We ran DFT (r2SCAN) on the bismuth vanadium oxide BiV3O9 [P21] and found that its compression modulus is 23 GPa.

We ran DFT (r2SCAN) on the lithium tantalum oxide Li3Ta3O8 [R-3m] and found that its crystallographic density D_x is 7.32 g/cm3, its decomposition energy (negative if stable) is 163 meV per atom, its E_coh is 6.32 eV per atom and its DOS at the Fermi level is 0.27 per eV per atom.